Experiment gives B2O3 (Cmc21) a density of 3.11 g/cm³ (B2O3-II).
Q: What does PBEsol give for beta-B2O3 [Cmc2_1]?
A: The density is 3.09 g/cm³.

Experiment gives PbNb2O6 (changbaiite, R3m) a density of 6.48 g/cm³.
Q: What does r²SCAN give for PbNb2O6 [P-31m]?
A: The density is 6.23 g/cm³, the energy above competing phases is 30 meV/atom and the cohesive energy is 6.21 eV/atom.

Q: What does r2SCAN+rVV10 give for Li5Zn2Al5H4 [R-3m]?
A: The density is 2.69 g/cm³, the energy above competing phases is 46 meV/atom, the cohesive energy is 2.70 eV/atom and the states at Fermi level is 0.17 per eV per atom.

Q: What does r²SCAN give for CsRb2TaO8 [I-42m]?
A: The density is 4.80 g/cm³, the energy above competing phases is 100 meV/atom and the cohesive energy is 4.30 eV/atom.

Q: What does r²SCAN give for KTlAl2Te4 [Cc]?
A: The density is 4.72 g/cm³, the energy above competing phases is 10 meV/atom and the cohesive energy is 3.16 eV/atom.

Task: estimate the r2SCAN+rVV10 result for Sr2As [I4/mmm].
Answer: density 4.29 g/cm³, energy above competing phases 87 meV/atom, cohesive energy 3.38 eV/atom and states at Fermi level 0.25 per eV per atom

Q: What does r²SCAN give for Cr2CeB6 [Immm]?
A: The density is 6.19 g/cm³, the energy above competing phases is -26 meV/atom, the cohesive energy is 5.93 eV/atom and the states at Fermi level is 0.32 per eV per atom.

As measured, LaOBr (P4/nmm) has a density of 6.11 g/cm³ (PbFCl type, X-ray density from lattice constants, X-ray diffraction).
Q: What does optB86b-vdW give for LaOBr [P4/nmm]?
A: The density is 6.15 g/cm³ and the energy above competing phases is -172 meV/atom.

Experimentally, Mg3As2 (D5_3, Ia-3) has a density of 3.165 g/cm³.
Task: estimate the r²SCAN result for trigonal Mg3As2.
Answer: density 3.49 g/cm³, energy above competing phases 31 meV/atom and cohesive energy 2.94 eV/atom

Task: estimate the PBEsol result for TlTe2 [P-3m1].
Answer: density 8.31 g/cm³ and states at Fermi level 0.61 per eV per atom

Task: estimate the r²SCAN result for Ba6Rh2As [P-31m].
Answer: density 4.22 g/cm³, cohesive energy 3.37 eV/atom and states at Fermi level 0.522 per eV per atom

Q: What does r2SCAN+rVV10 give for NbGaK2S4 [I-42m]?
A: The density is 2.97 g/cm³, the energy above competing phases is 207 meV/atom and the cohesive energy is 4.14 eV/atom.

Experimentally, Sn2Rh (CoGe2 type) has a density of 9.39 g/cm³ (low-temperature form).
Task: estimate the r²SCAN result for Sn2Rh [Cmce].
Answer: density 9.19 g/cm³, energy above competing phases -34 meV/atom, cohesive energy 4.39 eV/atom and states at Fermi level 0.29 per eV per atom

Task: estimate the r²SCAN result for Rb3CuSi4 [Ama2].
Answer: density 2.83 g/cm³ and cohesive energy 3.18 eV/atom

Q: What does r²SCAN give for Nb2BaO4 [Pbcm]?
A: The density is 6.42 g/cm³, the energy above competing phases is 44 meV/atom and the cohesive energy is 6.60 eV/atom.

Task: estimate the PBEsol result for Ca3LaB3O9 [Ama2].
Answer: density 3.59 g/cm³

Experimentally, NiTe2 (P-3m1) has a density of 7.74 g/cm³ (CdI2 type, powder, X-ray density).
Q: What does r2SCAN+rVV10 give for 1T-NiTe2 [P-3m1]?
A: The density is 7.68 g/cm³, the cohesive energy is 3.55 eV/atom and the states at Fermi level is 0.52 per eV per atom.

As measured, K0.5Na0.5NbO3 (alloy, Amm2) has a density of 4.46 g/cm³ (hot-pressed, dense ceramic).
Task: estimate the r²SCAN result for Nb2NaKO6 [Pmc2_1].
Answer: density 4.49 g/cm³, energy above competing phases 12 meV/atom and cohesive energy 5.93 eV/atom

Q: What does r²SCAN give for CoRu2Al3Ge2 [P-1]?
A: The density is 7.08 g/cm³, the cohesive energy is 4.91 eV/atom and the states at Fermi level is 0.134 per eV per atom.

Task: estimate the r²SCAN result for Cu5Li9Si5 [R3m].
Answer: density 3.73 g/cm³, energy above competing phases 20 meV/atom, cohesive energy 3.26 eV/atom and states at Fermi level 0.23 per eV per atom

Q: What does r²SCAN give for RbBC7 [P-6m2]?
A: The density is 2.40 g/cm³, the energy above competing phases is -63 meV/atom and the cohesive energy is 6.82 eV/atom.

Q: What does r²SCAN give for Bi2AuLiNa4 [P-6m2]?
A: The density is 5.55 g/cm³, the energy above competing phases is 21 meV/atom, the cohesive energy is 2.22 eV/atom and the states at Fermi level is 0.03 per eV per atom.

Task: estimate the r2SCAN+rVV10 result for Ga2PdBr8 [C2/m].
Answer: density 4.31 g/cm³, energy above competing phases 1 meV/atom and cohesive energy 2.80 eV/atom

Q: What does r²SCAN give for Nb2InO5 [Cmmm]?
A: The density is 6.18 g/cm³, the cohesive energy is 6.05 eV/atom and the states at Fermi level is 0.229 per eV per atom.